Computed values

r2SCAN meta-GGA run on Ba3Ca5 (Cmmm) finished: C11 = 17.4 GPa, C12 = 9.9 GPa, C13 = 12.5 GPa, C22 = 17.9 GPa, C23 = 12.5 GPa, C33 = 12.1 GPa
r2SCAN+U run on HgZnCoF6 (P-31c) finished: E_hull = 26 meV atom⁻¹, D_calc = 6.12 g/cm³, formation enthalpy with spin-orbit coupling = -2.165 eV per atom
r2SCAN+rVV10 run on 4H-tin diselenide finished: hole eff. mass (ab plane) = 1.6 m0, hole effective mass along the c axis = 1.1 m0
r2SCAN meta-GGA run on Sc5Si2Bi2 (Cmce) finished: DOS(E_F) (with SOC) = 0.57 per eV per atom
r2SCAN+U run on Sc2Ti4O9 (Cc) finished: bulk modulus B_0 = 193 GPa
r2SCAN meta-GGA run on Sc3Ag2Ga (P4/mmm) finished: bulk modulus B_0 = 88 GPa
r2SCAN meta-GGA run on Y2Cu3ZnAl4 (P-4m2) finished: absorption cross section per unit volume of a small sphere in water from 400 to 700 nm = 21 μm²/μm³, absorption cross section per unit volume of a small sphere in water from 700 to 1350 nm = 5.3 μm²/μm³
HSE06 hybrid DFT run on Eu(BF4)Cl (Pmn21) finished: calculated smallest direct band-gap energy E_g,dir = 4.85 eV
r2SCAN meta-GGA run on ZnCo4Se8 (F-43m) finished: interband ε_2 at 3 eV = 9.1, interband ε_2 at 5 eV = 5.3
r2SCAN meta-GGA run on TiNbMn4 (R3m) finished: μ_0M_s = 0.55 T, spin polarisation P(E_F) = -9 %
r2SCAN+rVV10 run on La4SiAs2 (I-42d) finished: N_5d(E_F) of La in states/(eV·La atom) = 1.44, N_4f(E_F) of La in states/(eV·La atom) = 0.13, N_3p(E_F) of Si in states/(eV·Si atom) = 0.22, N_4s(E_F) of As in states/(eV·As atom) = 0.010, N_4p(E_F) of As in states/(eV·As atom) = 0.14
r2SCAN+rVV10 run on Rb2ZrCl8 (C2/m) finished: effective mass of electrons in the [101] direction = 0.67 m0
r2SCAN meta-GGA run on Ca4Pt2Au (R-3m) finished: unscreened Drude plasma frequency ħω_p = 3.31 eV, minimum unscreened plasma energy over polarizations = 3.20 eV, lowest plasmon energy = 5.92 eV, −ε′/ε″ (633 nm) = 0.25, solar absorptance of an opaque sample = 42 %, luminous transmittance T_lum for a 10 nm thin film = 39 %
r2SCAN meta-GGA run on SrPd9Pt3 (C2/m) finished: unscreened Drude plasma frequency ħω_p = 3.53 eV, minimum unscreened plasma energy over polarizations = 3.00 eV, lowest plasmon energy = 7.87 eV, −ε′/ε″ (633 nm) = 0.56, solar absorptance of an opaque sample = 30 %, luminous transmittance T_lum for a 10 nm thin film = 24 %
r2SCAN meta-GGA run on Ba2Pd6InSi (R-3m) finished: C11 = 119 GPa, C12 = 67.5 GPa, C13 = 65.9 GPa, C33 = 100 GPa, C44 = 5.6 GPa, C14 = -11.9 GPa
r2SCAN+rVV10 run on Cs2AgAuBr2Cl4 (I4/mmm) finished: electron effective mass in the ab plane = 0.30 m0
r2SCAN meta-GGA run on Li4Pt2PbGe (P-4m2) finished: cell volume per atom = 15.2 A^3/atom
HSE06 hybrid DFT run on Na3CeU2Se6 (C2/m) finished: calculated VBM–CBM gap = 0.85 eV
r2SCAN meta-GGA run on Mg6Ag3Ga (P21/m) finished: EFG V_zz (Ga) = 1.19 ×10²¹ V/m², EFG asymmetry parameter η at the Ga site = 0.35, Ga quadrupolar coupling constant C_Q (absolute value) = 4.92 MHz, highest Ga NQR frequency = 2.51 MHz
r2SCAN meta-GGA run on Ca2PbSi3O9 (P-1) finished: avg. Bader charge (Ca) = 1.65 e, avg. Bader charge (Pb) = 1.45 e, avg. Bader charge (Si) = 3.31 e, avg. Bader charge (O) = -1.63 e
r2SCAN meta-GGA run on CaRh2SiP (I4mm) finished: N_3d(E_F) of Ca in states/(eV·Ca atom) = 0.32, N_4d(E_F) of Rh in states/(eV·Rh atom) = 0.74, N_3p(E_F) of Si in states/(eV·Si atom) = 0.25, N_3p(E_F) of P in states/(eV·P atom) = 0.43
r2SCAN+rVV10 run on Au2Cl3 (Fdd2) finished: E_hull = 85 meV atom⁻¹, E_coh = 2.61 eV per atom, D_calc = 6.93 g/cm³, formation enthalpy with spin-orbit coupling = -0.288 eV per atom
r2SCAN+U run on Li2V(CO3)(PO4) (P21) finished: effective mass of electrons = 14.00 m0
r2SCAN+rVV10 run on C25H32F6NO2PRu (P1) finished: C 2p orbital occupancy per atom = 2.9, C 2p-band center vs. VBM (occupied states) = -4.63 eV, P 3p orbital occupancy per atom = 0.8, P 3p-band center vs. VBM (occupied states) = -8.01 eV, O 2p orbital occupancy per atom = 4.7, O 2p-band center vs. VBM (occupied states) = -3.02 eV